oxygen interstitial near the interface between orthorhombic Hf₀.₅Zr₀.₅O₂(100) and amorphous SiO₂ (1.6 Å into the orthorhombic Hf0.5Zr0.5O2 from interface 2, bonded to 2 Hf + 1 O + 1 Zr at charge +2, bonded to 1 Hf + 2 Zr at charge -2) was studied in HSE (remark: one site in one model; a metastable level; includes a wider rearrangement of the stack; the defect moves or rebonds away from this site; this method missed its lab check; includes rebonding), where its optical charge transition level from -1 to -2 with respect to the VBM of orthorhombic-phase Hf₀.₅Zr₀.₅O₂, positive upward equals 3.49 eV, its E_relax after vertical transition (-1 → -2) equals 2.07 eV and its ΔQ (-1/-2) equals 11.2 amu^½ Å.